Within DD-RSH-CAM, Re incorporated on the Y sublattice in rhombohedral YOF is found to have a shortest Re–O bond length, q = +1 of 1.98 Å, a Re displacement from the ideal lattice site, charge state +1 of 0.27 Å, a shortest Re–O bond length, q = 0 of 1.94 Å, a Re displacement from the ideal lattice site, charge state 0 of 0.74 Å, a shortest Re–O bond length, q = -1 of 1.95 Å and a Re displacement from the ideal lattice site, charge state -1 of 1.01 Å.
Re incorporated on the Cu sublattice in cuprite Cu₂O was studied in DD-RSH-CAM (remark: this charge state isn't settled), where its shortest Re–O bond length, q = +1 equals 2.00 Å, its Re displacement from the ideal lattice site, charge state +1 equals 0.00 Å, its shortest Re–O bond length, q = 0 equals 2.01 Å and its Re displacement from the ideal lattice site, charge state 0 equals 0.00 Å.